Crystal	Space group	System	Method	Remark	Result
SrMgPdSi2	I-4m2	Co substituting for Pd, 1 in 5	HSE06 hybrid DFT	-	density of states within about 0.4 eV of the Fermi level 0.263 states/eV per atom; spin polarisation near the Fermi level -7.97 %; net spin moment of the cell 2.161 μB; largest spin moment on one atom 2.191 μB
La2Rh	R-3m	-	DFT (PBEsol)	doubtful: it relaxed to a cell whose proportions differ from the given one's by over 8%	formation energy -0.49 eV/atom
NbAu2	Cmcm	-	SOGGA	-	calculated band gap 0.00 eV
VTa2NbC4	I-4m2	neutral Nb vacancy, 32-atom cell, from the pure elements	r2SCAN+SOC	-	formation energy 4.49 eV
MnFeB3	Cmcm	(001) surface, 10.3 Å film	r2SCAN+rVV10	-	net magnetic moment 0.82 μB/atom
GdRu2B2	Fddd	-	DFT (PBEsol)	-	density of states within about 0.2 eV of the Fermi level 0.387 states/eV per atom; spin polarisation near the Fermi level 7.50 %; largest spin moment on one atom 6.946 μB
Bi2OSF2	Pmc21	(110) surface, 6.9 Å film	HISS+SOC	-	calculated smallest direct gap 3.094 eV
Zn6Se5Te	P31m	-	Stillinger-Weber (force field)	-	elastic constant C44 28.91 GPa; Poisson's ratio (Hill average) 0.302; longitudinal speed of sound in a polycrystal 4.581 km/s; transverse speed of sound in a polycrystal 2.437 km/s; elastic Debye temperature 281.9 K
CaRh6As4	P-6m2	As-site Ge (Ge_As) (9-fold site), 1 out of 12	rev-vdW-DF2	doubtful: it includes the strain energy of another functional's geometry	substitution energy -0.38 eV
Lu2TlF7	Cmmm	(100) facet, film 6.9 angstroms in thickness	r2SCAN meta-GGA	-	calculated band gap 5.84 eV
Pt7Au2	P-31m	(0001) surface, 20.6 Å film	r2SCAN meta-GGA	-	surface energy 1.56 J/m2
Ti2IrGe2	P4/mnc	neutral vacancy on the Ir sublattice (V_Ir), 40-atom supercell, elemental reference states	DFT (PBEsol)	-	formation energy 2.18 eV